| compound | space group | case | theory | result | observed |
|---|---|---|---|---|---|
| BeB6As3 | R-3 | - | DFT-r2SCAN | D_calc 4.05 g cm⁻³; energy relative to competing phases 176 meV/atom; cohesive energy of the solid 5.00 eV per atom | - |
| TiCo5Si2 | P4/mmm | - | DFT-r2SCAN | D_calc 7.41 g cm⁻³; energy relative to competing phases 24 meV/atom; cohesive energy of the solid 5.15 eV per atom; density of states at the Fermi energy 0.40 per eV per atom | - |
| Cs2PtTe3 | C2/m, monoclinic | - | optB86b-vdW | D_calc 6.30 g cm⁻³; energy relative to competing phases 153 meV/atom; density of states at the Fermi energy 0.58 per eV per atom | - |
| GdFe(NH2)6 | P-1, triclinic | - | r²SCAN+rVV10 | D_calc 3.39 g cm⁻³; cohesive energy of the solid 3.72 eV per atom | - |
| Cs7Pb2Bi3Sb6 | R3m | - | r²SCAN+rVV10 | D_calc 6.25 g cm⁻³; cohesive energy of the solid 2.45 eV per atom; density of states at the Fermi energy 0.282 per eV per atom | - |
| YMg2Ga | Cmcm, orthorhombic | - | DFT-r2SCAN | D_calc 3.79 g cm⁻³; energy relative to competing phases 94 meV/atom; cohesive energy of the solid 2.94 eV per atom; density of states at the Fermi energy 0.43 per eV per atom | - |
| Eu2GeSe4 | P21 | - | r²SCAN+rVV10 | D_calc 6.03 g cm⁻³; energy relative to competing phases 15 meV/atom; cohesive energy of the solid 4.27 eV per atom | density 5.86 g/cm³ (α, monoclinic, 296 K, calculated from X-ray cell) |
| Ti3Be3Al | Cmcm | - | DFT-PBE | D_calc 3.49 g cm⁻³; energy relative to competing phases 120 meV/atom; cohesive energy of the solid 4.49 eV per atom; density of states at the Fermi energy 1.04 per eV per atom | - |
| Be4SiN4 | Cmcm, orthorhombic | - | DFT-PBE | D_calc 2.96 g cm⁻³; energy relative to competing phases 49 meV/atom; cohesive energy of the solid 5.58 eV per atom | - |
| half-Heusler ScNiSb | - | - | r²SCAN+rVV10 | D_calc 6.74 g cm⁻³; energy relative to competing phases -239 meV/atom; cohesive energy of the solid 4.97 eV per atom | - |
| Sc2FeAlSi | Imm2, orthorhombic | - | DFT-r2SCAN | D_calc 3.83 g cm⁻³; cohesive energy of the solid 4.63 eV per atom; density of states at the Fermi energy 0.57 per eV per atom | - |
| CoBe5 | F-43m | - | DFT-r2SCAN | D_calc 3.61 g cm⁻³; energy relative to competing phases 10 meV/atom; cohesive energy of the solid 4.10 eV per atom; density of states at the Fermi energy 0.42 per eV per atom | CoBe5 (phase not stated): density 3.446 g/cm³ (X-ray density) |
| Na2GeO2Te | Cmc21 | - | DFT-r2SCAN | D_calc 3.91 g cm⁻³; cohesive energy of the solid 3.72 eV per atom | - |
| Hg3Si5Te12 | R3, rhombohedral | no spin | DFT-PBE | D_calc 2.93 g cm⁻³; cohesive energy of the solid 2.67 eV per atom | - |
| Fe8Rh3Al | Imm2, orthorhombic | - | DFT-r2SCAN | D_calc 8.59 g cm⁻³; energy relative to competing phases 79 meV/atom; cohesive energy of the solid 4.99 eV per atom; density of states at the Fermi energy 0.56 per eV per atom | - |
| K2AgCuO4 | Amm2, orthorhombic | - | r²SCAN+rVV10 | D_calc 3.73 g cm⁻³; cohesive energy of the solid 3.54 eV per atom | - |